Relaxed structures from a DFT study of Ge on C's site next to N on C's site in C (Fd-3m)

They can include metastable forms and reference structures, such as a clean host or a free molecule. Learned potentials proposed many of the starting structures, and made any amorphous part.

A periodic cell (C254GeN, charge +1), relaxed in DD-r2SCAN (17.3% exact exchange):
256
Lattice="-7.0913 7.0913 7.0913 7.0913 -7.0913 7.0913 7.0913 7.0913 -7.0913" pbc="T T T"
C 6.201 6.204 -6.201
C 7.087 5.322 -5.318
C 5.317 7.091 -5.314
C 6.203 4.433 -4.431
C 4.432 6.205 -4.429
C 3.549 3.546 -3.544
C 7.088 3.547 -3.546
C 5.318 5.319 -3.545
C 3.548 7.094 -3.544
C 2.667 2.661 -2.657
C 9.737 2.66 -2.658
C 4.434 4.433 -2.659
C 7.973 4.435 -2.661
C 2.665 6.212 -2.657
C 6.204 6.206 -2.66
C 4.433 7.979 -2.659
C 2.659 9.75 -2.66
C 3.549 1.774 -1.772
C 7.088 1.772 -1.771
C 5.319 3.543 -1.776
C 8.859 3.547 -1.772
C 1.787 3.551 -1.767
C 3.549 5.321 -1.773
C 7.09 5.317 -1.776
C 1.775 7.095 -1.773
C 5.319 7.091 -1.775
C 3.545 8.865 -1.775
C 10.591 1.756 -1.727
C 2.663 0.89 -0.884
C 6.203 0.887 -0.885
C 9.718 0.884 -0.853
C 13.288 0.888 -0.876
C 0.913 2.666 -0.859
C 4.434 2.66 -0.886
C 7.973 2.657 -0.883
C 11.525 2.651 -0.876
C 2.666 4.437 -0.881
C 6.205 4.425 -0.893
C 0.891 6.213 -0.881
C 4.434 6.204 -0.889
C 2.658 7.981 -0.889
C 0.003 0.002 0.003
C 3.546 0.005 -0.002
C 7.087 0 0.004
C 10.629 -0.007 0.016
C 1.785 1.774 0.013
C 5.318 1.773 0.001
C 8.847 1.77 0.017
C 3.549 3.546 0.003
C 7.09 3.542 -0.001
C 0.005 3.551 0.015
C 1.776 5.322 0.004
C 5.321 5.305 -0.013
C -0.001 7.095 0.003
C 3.546 7.092 -0.002
C 1.759 8.867 -0.013
C 2.655 -0.877 0.883
C 6.201 -0.883 0.886
C 9.746 -0.89 0.896
C 0.888 0.89 0.891
C 4.432 0.889 0.887
C 7.968 0.887 0.897
C 11.52 0.883 0.895
C -0.885 2.661 0.895
C 2.665 2.661 0.894
C 6.204 2.658 0.887
C 9.75 2.656 0.89
C 0.891 4.437 0.894
C 4.434 4.429 0.886
C 7.982 4.425 0.883
C -0.885 6.212 0.894
C 2.661 6.208 0.889
C 6.209 6.177 0.859
C 0.883 7.981 0.886
C 4.434 7.98 0.877
C -0.888 9.75 0.887
C 2.631 9.755 0.859
C 0.879 11.528 0.883
C 5.336 7.053 1.735
C 3.507 8.882 1.735
C 3.538 -1.757 1.766
C 7.094 -1.77 1.775
C 10.637 -1.775 1.778
C 1.77 0.005 1.774
C 5.317 0.004 1.773
C 8.861 0.001 1.778
C 0 1.774 1.777
C 3.548 1.774 1.776
C 7.087 1.773 1.778
C 10.636 1.772 1.777
C -1.772 3.546 1.777
C 1.775 3.546 1.777
C 5.319 3.543 1.773
C 8.867 3.542 1.774
C -0.001 5.321 1.777
C 3.546 5.316 1.774
C 7.098 5.305 1.767
C -1.772 7.094 1.776
C 1.77 7.092 1.774
C -0.003 8.865 1.773
C -1.774 10.633 1.778
C 1.759 10.645 1.767
C 9.754 -2.658 2.663
C 2.626 -2.626 2.657
C 6.196 -2.649 2.661
C 0.877 -0.876 2.66
C 4.428 -0.878 2.656
C 7.979 -0.882 2.663
C -0.888 0.888 2.662
C 2.659 0.889 2.66
C 6.203 0.889 2.661
C 9.75 0.887 2.662
C -2.658 2.658 2.662
C 0.886 2.66 2.662
C 4.433 2.659 2.661
C 7.978 2.658 2.66
C -0.887 4.433 2.662
C 2.658 4.429 2.662
C 6.207 4.426 2.658
C -2.657 6.205 2.66
C 0.883 6.204 2.662
C 4.434 6.195 2.662
C -0.887 7.979 2.661
C 2.649 7.98 2.662
C -2.657 9.749 2.661
C 0.88 9.754 2.658
C 3.5 -3.5 3.529
C 1.756 -1.756 3.543
C 5.318 -1.761 3.546
C 8.877 -1.76 3.547
C -0.004 0.005 3.546
C 3.545 0.004 3.545
C 7.092 0.004 3.547
C -1.773 1.773 3.547
C 1.773 1.773 3.546
C 5.318 1.774 3.546
C 8.864 1.773 3.546
C -3.542 3.542 3.546
C -0.004 3.543 3.547
C 3.545 3.543 3.547
C 7.092 3.543 3.546
C -1.773 5.319 3.546
C 1.759 5.305 3.549
C 5.319 5.31 3.547
C -3.542 7.091 3.545
C -0.003 7.091 3.547
Ge 5.302 8.848 3.53
C -1.773 8.864 3.546
C 1.764 8.865 3.547
C 7.134 -3.502 3.559
C 3.507 7.053 3.564
C 4.433 -2.649 4.424
C 8.004 -2.633 4.439
C 2.658 -0.883 4.429
C 6.206 -0.878 4.435
C 0.887 0.887 4.431
C 4.433 0.889 4.431
C 7.978 0.889 4.433
C -0.888 2.658 4.431
C 2.659 2.658 4.432
C 6.203 2.658 4.431
C -2.659 4.433 4.431
C 0.879 4.425 4.433
C 4.43 4.426 4.435
C 7.98 4.428 4.43
C -4.429 6.204 4.429
C -0.888 6.206 4.432
C 2.631 6.177 4.437
C 6.205 6.192 4.433
C -2.657 7.98 4.431
C 0.88 7.976 4.435
C -0.888 9.75 4.431
N 6.33 -4.306 4.558
C 4.305 7.852 4.577
C 3.547 -1.77 5.322
C 7.097 -1.758 5.325
C 1.776 0 5.315
C 5.319 0.004 5.32
C 0.001 1.772 5.316
C 3.55 1.773 5.315
C 7.088 1.774 5.316
C -1.774 3.547 5.316
C 1.771 3.542 5.318
C 5.317 3.543 5.32
C 8.862 3.545 5.315
C -3.546 5.322 5.315
C -0.004 5.317 5.318
C 3.539 5.305 5.327
C 7.092 5.314 5.32
C -5.316 7.093 5.322
C -1.774 7.096 5.315
C 1.759 7.085 5.327
C 7.134 -5.305 5.362
C 5.331 -3.502 5.362
C 5.301 7.046 5.364
C 2.66 -2.661 6.204
C 6.211 -2.633 6.232
C 0.891 -0.89 6.198
C 4.435 -0.882 6.207
C -0.884 0.885 6.199
C 2.669 0.887 6.196
C 6.205 0.889 6.206
C -2.661 2.662 6.199
C 0.889 2.657 6.201
C 4.432 2.658 6.206
C 7.97 2.66 6.198
C -4.436 4.437 6.198
C -0.889 4.435 6.201
C 2.655 4.425 6.21
C 6.202 4.428 6.208
C -2.659 6.215 6.196
C 0.879 6.201 6.21
C 4.429 6.173 6.239
C 5.318 -5.318 7.103
C 3.547 -3.542 7.095
C 1.776 -1.775 7.089
C 5.319 -1.76 7.105
C 0.007 -0.006 7.078
C 3.55 0.001 7.089
C -1.773 1.774 7.083
C 1.789 1.77 7.075
C 5.318 1.773 7.092
C 0 3.547 7.087
C 3.545 3.542 7.095
C 7.087 3.545 7.09
C -3.552 3.553 7.078
C -5.321 5.322 7.089
C -1.776 5.335 7.075
C 1.77 5.316 7.095
C 5.315 5.302 7.108
C 0.919 0.884 7.946
C -2.662 4.466 7.946
C 4.435 -2.657 7.982
C 2.668 -0.89 7.974
C 4.434 0.887 7.978
C -0.886 2.66 7.965
C 2.662 2.656 7.978
C 0.885 4.431 7.98
C 4.432 4.423 7.988
C 0.045 1.756 8.819
C -1.79 3.591 8.819
C 3.55 -1.775 8.865
C 1.788 -0.007 8.857
C 3.549 1.772 8.864
C 1.775 3.549 8.866
C -0.743 0.76 9.625
C -2.786 2.804 9.625
C 0.919 -0.919 9.748
C 2.667 0.883 9.748
C 2.669 -2.668 9.751
C 0.896 2.651 9.753
C 1.789 -1.789 10.634
C 0.045 -0.045 10.62
C 1.784 1.773 10.637
C 0.896 0.888 11.516
C 0.885 -0.885 13.295

A periodic cell (C254GeN, net moment 1 μB), relaxed in DD-r2SCAN (17.3% exact exchange):
256
Lattice="-7.0913 7.0913 7.0913 7.0913 -7.0913 7.0913 7.0913 7.0913 -7.0913" pbc="T T T"
C 7.088 5.32 -5.318
C 6.203 4.432 -4.432
C 4.433 6.206 -4.434
C 7.965 6.216 -4.429
C 6.201 7.98 -4.433
C 7.087 3.546 -3.544
C 5.317 5.317 -3.547
C 3.552 7.096 -3.548
C 7.084 7.096 -3.546
C 2.659 2.66 -2.658
C 4.431 4.427 -2.664
C 7.967 4.435 -2.653
C 2.669 6.212 -2.663
C 6.202 6.205 -2.661
C 4.434 7.979 -2.662
C 2.66 9.749 -2.661
C 9.714 2.672 -2.617
C 7.087 1.772 -1.772
C 5.317 3.541 -1.776
C 1.782 3.551 -1.769
C 3.548 5.311 -1.782
C 7.085 5.318 -1.771
C 5.317 7.088 -1.777
C 3.545 8.862 -1.777
C 8.837 3.544 -1.742
C 2.658 0.887 -0.885
C 6.204 0.888 -0.889
C 0.906 2.66 -0.865
C 4.431 2.656 -0.888
C 7.964 2.659 -0.873
C 2.662 4.429 -0.888
C 6.201 4.423 -0.89
C 0.886 6.211 -0.885
C 4.43 6.186 -0.904
C 7.974 6.205 -0.884
C 2.654 7.972 -0.899
C 6.204 7.975 -0.889
C 4.432 9.749 -0.891
C 0.885 13.294 -0.886
C 3.545 0.001 -0.002
C 7.095 0.006 -0.004
C 1.782 1.774 0.01
C 5.317 1.772 -0.001
C 8.868 1.773 -0.002
C 3.546 3.539 -0.001
C 7.084 3.54 0.006
C 0.002 3.551 0.011
C 1.769 5.312 -0.002
C 5.316 5.301 -0.012
C 8.86 5.32 0.008
C 3.542 7.058 -0.032
C 7.086 7.086 0.001
C 1.744 8.862 -0.027
C 5.316 8.861 -0.009
C 3.548 10.632 -0.005
C 4.413 7.929 0.843
C 2.659 -0.886 0.888
C 6.213 -0.872 0.881
C 9.755 -0.884 0.886
C 0.886 0.887 0.887
C 4.431 0.887 0.886
C 7.984 0.89 0.884
C 11.525 0.887 0.885
C -0.887 2.66 0.888
C 2.663 2.655 0.891
C 6.201 2.656 0.888
C 9.754 2.659 0.885
C 0.884 4.429 0.891
C 4.429 4.419 0.882
C 7.976 4.426 0.889
C -0.892 6.212 0.898
C 2.651 6.187 0.88
C 6.201 6.177 0.87
C 0.872 7.972 0.882
C -0.89 9.749 0.889
C 2.621 9.729 0.85
C 0.885 11.522 0.888
C 5.312 7.037 1.744
C 3.422 8.734 1.65
C 3.55 -1.766 1.778
C 10.639 -1.773 1.773
C 7.124 -1.735 1.772
C 1.77 0.001 1.774
C 5.32 0.006 1.771
C 8.875 0.011 1.771
C 12.41 0 1.771
C -0.002 1.772 1.773
C 3.546 1.772 1.775
C 7.093 1.773 1.771
C 10.64 1.775 1.772
C -1.776 3.544 1.774
C 1.77 3.539 1.775
C 5.316 3.538 1.773
C 8.866 3.542 1.772
C -0.011 5.311 1.777
C 3.537 5.297 1.766
C 7.091 5.304 1.771
C -1.776 7.096 1.78
C 1.74 7.058 1.771
C -0.006 8.862 1.774
C -1.775 10.635 1.775
C 1.767 10.632 1.777
C 6.257 -2.604 2.648
C 4.421 6.17 2.65
C 2.614 7.929 2.642
C 9.753 -2.656 2.66
C 2.631 -2.628 2.68
C 4.433 -0.876 2.662
C 7.998 -0.864 2.657
C 2.657 0.887 2.66
C 6.206 0.89 2.658
C 9.757 0.892 2.657
C -2.659 2.659 2.659
C 0.883 2.656 2.659
C 4.431 2.655 2.66
C 7.979 2.657 2.658
C -0.893 4.427 2.66
C 2.653 4.419 2.658
C 6.204 4.421 2.658
C 9.753 4.427 2.661
C -2.662 6.206 2.662
C 0.867 6.186 2.659
C 7.988 6.184 2.661
C 6.205 7.871 2.655
C -0.891 7.979 2.663
C 0.88 9.749 2.661
C -2.661 9.75 2.661
C 5.321 -1.753 3.549
C 8.883 -1.753 3.546
C 1.749 -1.749 3.549
C 3.542 0.006 3.549
C 7.095 0.009 3.544
C -1.774 1.773 3.544
C 1.77 1.772 3.546
C 5.316 1.773 3.545
C 8.866 1.774 3.544
C -3.545 3.543 3.545
C -0.005 3.541 3.545
C 3.544 3.538 3.545
C 7.091 3.54 3.545
C -1.776 5.317 3.546
C 1.76 5.301 3.544
C 5.316 5.299 3.545
C 8.869 5.308 3.546
C 3.515 7.037 3.541
C -0.006 7.088 3.546
C 7.109 7.051 3.545
C -1.776 8.865 3.546
C 1.762 8.861 3.545
C -3.546 10.636 3.545
C 7.121 -3.504 3.562
N 5.329 8.53 3.558
C 3.435 -3.424 3.692
C 8.007 -2.626 4.433
C 2.653 -0.872 4.441
C 6.208 -0.874 4.436
C 0.882 0.888 4.432
C 4.429 0.89 4.435
C 7.977 0.89 4.429
C -0.889 2.657 4.431
C 2.66 2.656 4.43
C 6.201 2.656 4.43
C -2.661 4.432 4.431
C 0.881 4.423 4.43
C 4.429 4.421 4.433
C 7.98 4.425 4.433
C -0.889 6.205 4.431
C 2.641 6.177 4.43
C 6.208 6.179 4.437
C 4.426 7.871 4.434
C -2.661 7.98 4.43
C 0.882 7.975 4.433
C -0.89 9.749 4.431
C 4.42 -2.604 4.485
C 6.35 -4.252 4.579
C 7.105 -5.29 5.333
C 5.333 -3.504 5.349
C 7.096 -1.756 5.325
C 1.767 0.006 5.324
C 5.316 0.009 5.324
C 8.864 0.002 5.313
C 0 1.772 5.316
C 3.542 1.773 5.322
C 7.083 1.774 5.312
C -1.773 3.546 5.315
C 1.777 3.54 5.312
C 5.316 3.54 5.32
C 8.863 3.542 5.317
C -3.547 5.32 5.317
C 0 5.318 5.314
C 3.542 5.304 5.32
C 7.093 5.306 5.322
C -1.775 7.096 5.313
C 1.772 7.086 5.315
C 5.316 7.051 5.338
C -3.547 8.863 5.318
C 3.56 8.861 5.309
C 3.544 -1.735 5.353
C 6.201 -6.2 6.199
C 4.444 -4.429 6.202
C 2.654 -2.652 6.219
C 6.205 -2.626 6.236
C 4.428 -0.864 6.227
C 2.655 0.89 6.212
C 6.2 0.89 6.206
C 0.898 2.659 6.193
C 4.429 2.657 6.208
C 7.963 2.655 6.192
C -4.432 4.431 6.205
C -0.882 4.435 6.196
C 2.66 4.426 6.205
C 6.204 4.425 6.208
C -2.658 6.216 6.194
C 0.887 6.205 6.203
C 4.432 6.184 6.217
C 2.667 7.972 6.199
C 5.32 -5.318 7.09
C 3.547 -3.544 7.092
C 5.317 -1.753 7.112
C 3.542 0.011 7.104
C 7.084 0.002 7.093
C 1.769 1.773 7.096
C 5.315 1.774 7.095
C 0.029 3.544 7.066
C 3.544 3.542 7.095
C 7.088 3.542 7.092
C -5.318 5.317 7.093
C -1.771 5.342 7.069
C 1.779 5.32 7.089
C 5.317 5.308 7.098
C 3.55 7.087 7.092
C -0.846 2.672 7.943
C 4.432 -2.656 7.982
C 2.657 -0.884 7.984
C 0.879 0.881 7.987
C 4.428 0.892 7.986
C 2.656 2.659 7.983
C 0.899 4.439 7.974
C 4.432 4.427 7.982
C -2.64 4.464 7.951
C 6.203 6.204 7.977
C -1.628 3.667 8.755
C 3.544 -1.773 8.868
C 1.771 -0.004 8.87
C -0.011 1.769 8.88
C 3.543 1.775 8.869
C 1.772 3.547 8.867
C 2.656 0.887 9.754
Ge -2.631 2.641 9.78
C 0.882 2.663 9.764
C 3.542 0 10.639
C 1.77 1.774 10.64
C 2.657 -0.887 11.524
C 0.879 0.892 11.521
C 1.768 0.002 12.41
C -0.001 0.002 14.179

A periodic cell (C254GeN, charge -1), relaxed in DD-r2SCAN (17.3% exact exchange):
256
Lattice="-7.0913 7.0913 7.0913 7.0913 -7.0913 7.0913 7.0913 7.0913 -7.0913" pbc="T T T"
C 7.09 5.32 -5.319
C 6.204 4.431 -4.432
C 4.436 6.207 -4.434
C 6.202 7.979 -4.435
C 7.09 3.545 -3.544
C 5.318 5.317 -3.548
C 3.556 7.1 -3.547
C 7.084 7.095 -3.547
C 4.431 4.427 -2.665
C 7.971 4.434 -2.654
C 2.675 6.219 -2.664
C 6.203 6.204 -2.661
C 4.437 7.98 -2.661
C 2.663 9.748 -2.658
C 9.723 2.671 -2.617
C 5.317 3.537 -1.78
C 1.775 3.556 -1.776
C 3.549 5.313 -1.782
C 7.087 5.316 -1.773
C 1.777 7.097 -1.775
C 5.318 7.087 -1.776
C 3.548 8.862 -1.773
C 1.776 10.631 -1.771
C 8.842 3.543 -1.743
C 4.428 2.653 -0.892
C 7.967 2.657 -0.875
C 2.659 4.429 -0.89
C 6.201 4.416 -0.896
C 0.888 6.216 -0.883
C 4.431 6.185 -0.902
C 7.975 6.204 -0.885
C 2.658 7.973 -0.893
C 6.204 7.973 -0.887
C 7.095 0.008 -0.006
C 1.769 1.776 -0.002
C 5.316 1.77 -0.004
C 8.871 1.772 -0.005
C 3.542 3.536 -0.006
C 7.085 3.536 0.003
C -0.005 3.556 0.004
C 1.769 5.313 -0.003
C 5.317 5.288 -0.021
C 8.861 5.319 0.008
C -0.004 7.097 0.006
C 3.546 7.062 -0.024
C 7.086 7.08 -0.001
C 1.756 8.863 -0.015
C 5.319 8.859 -0.002
C 0 10.631 0.004
C 2.66 -0.887 0.888
C 6.214 -0.868 0.88
C 9.756 -0.884 0.885
C 0.882 0.887 0.879
C 4.429 0.887 0.883
C 7.986 0.89 0.882
C 11.526 0.888 0.88
C 2.655 2.653 0.884
C 6.201 2.653 0.886
C 9.758 2.659 0.883
C 0.881 4.429 0.888
C 4.427 4.411 0.876
C 7.978 4.421 0.887
C -0.892 6.219 0.903
C 2.652 6.187 0.881
C 6.201 6.156 0.854
C 4.421 7.932 0.856
C 0.878 7.973 0.887
C -0.887 9.748 0.892
C 2.64 9.727 0.869
C 0.889 11.52 0.891
C 5.319 7.003 1.721
C 3.459 8.76 1.687
C 3.553 -1.768 1.781
C 10.64 -1.773 1.773
C 7.127 -1.725 1.77
C 1.768 0.001 1.77
C 5.32 0.008 1.77
C 8.878 0.014 1.771
C 12.411 0.001 1.769
C -0.005 1.771 1.768
C 3.542 1.77 1.771
C 7.094 1.772 1.77
C 10.643 1.775 1.769
C 1.765 3.536 1.771
C 5.315 3.532 1.77
C 8.869 3.539 1.771
C -0.011 5.313 1.777
C 3.534 5.285 1.763
C 7.093 5.294 1.766
C -1.775 7.1 1.785
C 1.748 7.062 1.775
C -0.002 8.862 1.777
C -1.774 10.633 1.778
C 1.776 10.631 1.782
C 6.268 -2.587 2.643
C 4.414 6.149 2.643
C 6.197 7.81 2.646
C 2.627 7.932 2.65
C 9.754 -2.652 2.662
C 2.642 -2.634 2.684
C 0.876 -0.877 2.661
C 4.434 -0.873 2.663
C 8.003 -0.857 2.656
C 2.655 0.887 2.658
C 6.207 0.891 2.658
C 9.761 0.895 2.656
C -2.657 2.659 2.658
C 0.88 2.653 2.657
C 4.429 2.652 2.657
C 7.982 2.655 2.658
C -0.893 4.427 2.66
C 2.648 4.411 2.656
C 6.204 4.413 2.656
C 9.756 4.424 2.661
C -2.663 6.207 2.664
C 0.869 6.185 2.659
C 7.992 6.172 2.66
C -0.89 7.98 2.666
C 0.886 9.748 2.663
C -2.662 9.75 2.663
C 10.635 -3.546 3.545
C 1.754 -1.75 3.549
C 8.891 -1.741 3.548
C 3.541 0.008 3.548
C 7.098 0.013 3.545
C -1.773 1.773 3.544
C 1.768 1.77 3.544
C 5.316 1.772 3.545
C 8.869 1.774 3.545
C -3.542 3.542 3.546
C -0.009 3.537 3.545
C 3.541 3.532 3.544
C 7.093 3.536 3.545
C -1.776 5.317 3.547
C 1.75 5.288 3.545
C 5.314 5.287 3.543
C 8.872 5.301 3.545
C 3.492 7.003 3.548
C 7.114 7.029 3.539
C -0.005 7.087 3.547
N 5.259 8.339 3.488
C -1.776 8.864 3.547
C 1.769 8.859 3.548
C 7.122 -3.474 3.573
C 5.322 -1.744 3.551
C 3.445 -3.422 3.697
C 9.745 -4.43 4.432
C 8.015 -2.61 4.428
C 2.651 -0.868 4.443
C 6.209 -0.867 4.438
C 0.88 0.888 4.433
C 4.429 0.891 4.436
C 7.981 0.892 4.431
C -0.89 2.656 4.432
C 2.657 2.653 4.43
C 6.203 2.654 4.431
C -2.661 4.431 4.433
C 0.875 4.416 4.43
C 4.427 4.413 4.433
C 7.982 4.419 4.434
C -0.89 6.204 4.432
C 2.625 6.156 4.43
C 6.209 6.164 4.437
C 4.417 7.81 4.426
C -2.663 7.979 4.43
C 0.885 7.973 4.433
C -0.888 9.747 4.43
C 6.29 -4.207 4.518
C 4.415 -2.587 4.497
C 7.059 -5.267 5.287
C 7.099 -1.747 5.328
C 1.765 0.008 5.323
C 5.317 0.013 5.326
C -0.002 1.771 5.318
C 3.541 1.772 5.323
C 7.088 1.774 5.316
C -1.773 3.545 5.319
C 1.774 3.536 5.314
C 5.316 3.536 5.322
C -3.548 5.32 5.319
C -0.001 5.316 5.315
C 3.537 5.294 5.322
C 7.094 5.298 5.323
C 5.311 7.029 5.343
C -1.776 7.095 5.313
C 1.771 7.08 5.314
C -3.552 8.863 5.315
C -0.002 8.862 5.318
C 3.57 8.858 5.304
C 5.344 -3.474 5.35
C 3.542 -1.725 5.356
C 4.45 -4.419 6.194
C 7.973 -4.429 6.202
C 2.656 -2.649 6.219
C 6.199 -2.61 6.243
C 4.428 -0.857 6.232
C 2.653 0.89 6.215
C 6.203 0.892 6.209
C -2.657 2.657 6.206
C 0.896 2.657 6.196
C 4.429 2.655 6.21
C 7.97 2.654 6.199
C -4.429 4.429 6.209
C -0.883 4.434 6.199
C 2.658 4.421 6.206
C 6.205 4.419 6.211
C -2.659 6.215 6.196
C 0.887 6.204 6.204
C 4.431 6.172 6.22
C 7.974 6.203 6.203
C -4.441 7.979 6.202
C -0.887 7.979 6.2
C 2.672 7.97 6.195
C 6.189 7.985 6.181
C 5.318 -5.314 7.081
C 3.551 -3.541 7.09
C 5.319 -1.741 7.12
C 3.542 0.014 7.107
C 1.766 1.772 7.1
C 5.316 1.774 7.098
C -3.538 3.54 7.096
C 0.028 3.543 7.071
C 3.542 3.539 7.097
C -5.318 5.316 7.094
C -1.771 5.341 7.074
C 1.779 5.319 7.089
C 5.316 5.301 7.101
C -3.55 7.093 7.088
C 3.551 7.084 7.09
C 6.203 -4.43 7.974
C 4.433 -2.652 7.983
C 2.657 -0.884 7.985
C 0.875 0.879 7.992
C 4.428 0.895 7.99
C -0.846 2.671 7.951
C 2.654 2.659 7.986
C 0.899 4.442 7.976
C 4.432 4.424 7.985
C -2.636 4.458 7.962
C 6.203 6.204 7.973
C -1.623 3.669 8.765
C 5.316 -3.546 8.864
C 3.545 -1.773 8.869
C 1.77 -0.007 8.871
C -0.016 1.766 8.89
C 3.541 1.775 8.872
C 1.77 3.55 8.871
C 2.652 0.888 9.755
C 0.874 2.672 9.77
Ge -2.522 2.634 9.889
C 3.54 0.001 10.639
C 1.761 1.777 10.638
C 2.653 -0.887 11.523
C 0.861 0.894 11.509
C 1.758 0.005 12.405
C -0.006 0.005 14.169
